First-principles data

PBEsol+SOC run on VReS4, sheet, on the lattice of MoReS4 finished: EA = 4.89 eV
DFT (PBE) run on YCl3, 2D form, +1.5% in-plane biaxial strain finished: EA = 3.22 eV
PBE0@PBE run on GaSe, 2D form finished: EA = 3.13 eV
DFT (PBEsol) run on MoSe2, sheet, +3% biaxial strain in its plane finished: EA = 4.23 eV
HSE06@PBE run on ordered Sb2Se1.5Te1.25S0.25, 2D form, +1% in-plane biaxial strain (remark: doubtful) finished: EA = 3.86 eV
DFT (r2SCAN) run on GaS, sheet finished: EA = 3.47 eV
r2SCAN+D4 run on BiSbSe3, sheet (remark: doubtful) finished: EA = 4.97 eV
DFT (PBEsol) run on Cr4S3OBr4, sheet, +0.5% biaxial strain in its plane (remark: doubtful) finished: EA = 5.29 eV
DFT (r2SCAN) run on ZrS2, sheet finished: EA = 5.23 eV
DFT (LDA) run on SnMgO2, 2D form, +2% in-plane biaxial strain (remark: doubtful: it relaxed to a cell whose proportions differ from the given one's by over 8%) finished: EA = 2.98 eV
HSEsol run on YSnSbS4, 2D form (remark: doubtful) finished: EA = 4.74 eV
PBE+U run on CuF2, 2D form finished: EA = 5.21 eV
DFT (LDA) run on PbSnO2, 2D form, uniaxially strained by -0.75% along a shortest lattice vector (remark: doubtful) finished: EA = 3.11 eV
PBE0@PBE run on ordered HfSe1.5S0.5, 2D form, uniaxially strained by -0.8% along a shortest lattice vector finished: EA = 4.41 eV
LAK run on MoS2, 2D form, +1.5% in-plane biaxial strain finished: EA = 4.45 eV
rVV10 run on MoW2S3Se3, 2D form (remark: doubtful) finished: EA = 4.24 eV
DFT (PBEsol) run on CdGeBr6, 2D form finished: EA = 5.36 eV
revPBE run on GeBiSbTe4, 2D form (remark: doubtful) finished: EA = 4.88 eV
DFT (PBE) run on Al2NCl, sheet, +0.75% biaxial strain in its plane finished: EA = 2.88 eV
BLYP run on Bi2SeTe2, 2D form finished: EA = 4.18 eV
DFT (r2SCAN) run on PtSSe, 2D form (remark: doubtful) finished: EA = 4.87 eV
DFT (PBEsol) run on ordered Hf0.5Zr0.5SSe, 2D form, -1% in-plane biaxial strain finished: EA = 5.26 eV
DFT (PBEsol) run on ordered Ge0.5Sn0.5Se2, 2D form, keeping the HfSnSe4 lattice finished: EA = 5.70 eV
DFT (PBE) run on SnBiInSe4, 2D form (remark: doubtful) finished: EA = 5.03 eV